SrGa4O7 (C2/c), start: r²SCAN
functional: GW (G₀W₀@r2SCAN)
theoretical band gap: 5.28 eV

monoclinic strontium metaphosphate (SrP2O6) (P2_1/c, No. 14)
functional: r2SCAN0
theoretical band gap: 8.72 eV
measured: SrP2O6 (amorphous): optical gap 6.8 eV (metaphosphate glass, thin sample, edge at 180 nm, VUV transmission edge)

triclinic Ni11V6O26 (P-1, No. 2)
functional: r2SCAN+U
theoretical band gap: 1.77 eV

K2GeH6 (Fm-3m)
functional: r2SCAN+rVV10
theoretical band gap: 1.28 eV

Cd4TeSe3 (P-43m)
functional: B3LYP
theoretical band gap: 1.44 eV

cubic dicalcium nitride hydride (Ca2NH) (Fd-3m, No. 227)
functional: HSE06
theoretical band gap: 2.44 eV

tetragonal Ag2CdSiO4 (I-4, No. 82)
functional: HSE06
theoretical band gap: 1.24 eV

trigonal Tl4As2O7 (P-3m1, No. 164)
functional: r2SCAN+rVV10
theoretical band gap: 2.76 eV

andalusite (Al2SiO5)
functional: HSE06
theoretical band gap: 6.86 eV
measured: band gap 9.2 eV (andalusite, 300 K, normal-incidence specular reflectance)

orthorhombic HfGeTe3 (Pnma, No. 62)
functional: HSE06
theoretical band gap: 0.55 eV

orthorhombic Tl2Ag2GeTe4 (Fmm2, No. 42)
functional: HSE06
theoretical band gap: 0.72 eV

monoclinic Bi3Se4Br (C2/m, No. 12)
functional: r2SCAN+rVV10
theoretical band gap: 1.29 eV

Tl2SiSe3 (P-1)
functional: HSE06
theoretical band gap: 2.04 eV
measured: Tl2SiSe3 (phase not stated): band gap 2.1 eV

rhombohedral Sb2TeBr (R-3m, No. 166)
functional: HSEsol
theoretical band gap: 0.18 eV

orthorhombic Ca3Bi2O (Cmcm, No. 63)
functional: HSE06
theoretical band gap: 0.00 eV

tetragonal ordered MgTe0.8S0.2 (I-4m2, No. 119)
functional: an optimally tuned hybrid with spin-orbit coupling
theoretical band gap: 3.73 eV

monoclinic ordered Sc0.125Al0.875N (Cm, No. 8)
functional: r2SCAN+rVV10
theoretical band gap: 4.63 eV

trigonal Ge2Te3 (P-31m, No. 162)
functional: vdW-DF-cx
theoretical band gap: 0.00 eV

tetragonal Al2TeS2 (I4_1md, No. 109)
functional: HSE06
theoretical band gap: 3.51 eV

Mn2SnS4 (Pnma)
functional: HSE06
theoretical band gap: 2.03 eV

Bi10Te3 (R-3m)
functional: HSE06
theoretical band gap: 0.00 eV

orthorhombic BaCr2O4 (Pmmn, No. 59)
functional: r²SCAN
theoretical band gap: 2.14 eV

Pb2PtO4 (P42/mbc)
functional: HSE06
theoretical band gap: 1.46 eV

orthorhombic La3Ge2Cl (Immm, No. 71)
functional: r²SCAN
theoretical band gap: 0.00 eV